First-principles data

| compound | space group | case | theory | remark | result |
|---|---|---|---|---|---|
| C | Fd-3m | Be on C's site, charge +1, spin 3/2, about Td symmetry, nucleus: C with 4 C at 1.53 to 1.55 Å, 3.9 Å from the atom with the most spin, mean of 12 alike | HSE | - | A_iso(¹³C) 4.47 MHz; dipolar ¹³C hyperfine coupling constant T (A∥ = a_iso + 2T) 1.82 MHz; local spin population from Voronoi analysis 0.038 electrons; net s-electron spin within the atom's projector augmented-wave sphere 0.003 electrons; Np↑ − Np↓ in the atom's PAW sphere 0.028 electrons |
| 4H-silicon carbide | - | C on the Si site paired with C on the Si site, 4H polytype, charge +1, spin 1/2, on the quasi-cubic site of Si and the quasi-cubic site of Si, about C1 symmetry, nucleus: C with 1 C at 1.56 Å and 2 Si at 1.90 to 1.91 Å, with the most spin | PBEsol on HSE06 geometries | - | A_iso(¹³C) 68.4 MHz; dipolar ¹³C hyperfine coupling constant T (A∥ = a_iso + 2T) 53.7 MHz; local spin population from Voronoi analysis 0.588 electrons |
| wurtzite AlN | P63mc | C on N's site next to Mg on Al's site, charge 0, spin 1, about Cs symmetry, nucleus: C with 3 Al at 1.95 to 2.03 Å and 1 Mg at 2.24 Å, part of the defect and with the most spin | DD-PBE0 on HSE06 geometries | the ground state is unsure | A_iso(¹³C) 18.9 MHz; dipolar ¹³C hyperfine coupling constant T (A∥ = a_iso + 2T) -30.7 MHz; local spin population from Voronoi analysis 1.310 electrons |
| InP (indium phosphide) | - | vacant P site paired with C at the P position, charge +1, spin 1/2, about Cs symmetry, nucleus: C with 4 In at 2.17 to 2.26 Å, part of the defect, 6.62 Å from the atom with the most spin | DD-PBE0 on HSE06 geometries | this charge is never the stable one | A_iso(¹³C) 0.44 MHz; dipolar ¹³C hyperfine coupling constant T (A∥ = a_iso + 2T) 0.69 MHz; local spin population from Voronoi analysis 0.006 electrons |
| α-alumina | - | Hf at the Al position paired with C at the Al position, charge +1, spin 1/2, about C3 symmetry, nucleus: C with 3 O at 1.39 Å, part of the defect and with the most spin | DD-PBE0 on HSE06 geometries | this charge is never the stable one | A_iso(¹³C) 513 MHz; dipolar ¹³C hyperfine coupling constant T (A∥ = a_iso + 2T) 78.0 MHz; local spin population from Voronoi analysis 0.692 electrons |
| ordered Hf0.5Zr0.5O2 | Pc, no. 7 | Ti at the Hf position paired with C at the O position, polar orthorhombic phase, Hf and Zr in alternate (001) planes, charge -1, spin 1/2, on the O site with 2 Hf and 1 Zr at a mean 2.11 Å, about C1 symmetry, nucleus: C with 1 Ti at 1.90 Å, 1 Hf at 2.25 Å and 1 Zr at 2.27 Å, part of the defect and with the most spin | DD-PBE0 on HSE06 geometries | this charge is never the stable one | A_iso(¹³C) 34.0 MHz; dipolar ¹³C hyperfine coupling constant T (A∥ = a_iso + 2T) 52.0 MHz; local spin population from Voronoi analysis 0.666 electrons |
| β-silicon nitride | - | Hf at the Si position paired with C at the Si position, charge +1, spin 1/2, about C1 symmetry, nucleus: C with 3 N at 1.34 to 1.39 Å, part of the defect, 2.67 Å from the atom with the most spin | r2SCAN on HSE06 geometries | in a test radical the isotropic part was over 25% off the all-electron value | A_iso(¹³C) 0.24 MHz; dipolar ¹³C hyperfine coupling constant T (A∥ = a_iso + 2T) 0.78 MHz |
| h-boron nitride | - | O at the N position paired with C at the N position, at the measured lattice, charge +1, spin 1/2, about Cs symmetry, nucleus: C with 3 B at 1.49 to 1.52 Å, part of the defect and with the most spin | HSE | - | A_iso(¹³C) 29.4 MHz; dipolar ¹³C hyperfine coupling constant T (A∥ = a_iso + 2T) 54.0 MHz; local spin population from Voronoi analysis 0.598 electrons; net s-electron spin within the atom's projector augmented-wave sphere 0.014 electrons; Np↑ − Np↓ in the atom's PAW sphere 0.299 electrons |